Computed values

Crystal  Space group  System  Theory  RPA-corrected osmium vacancy formation energy [eV]
Er2OsPd  Fm-3m  neutral Os vacancy  r2SCAN with the RPA's correction  0.60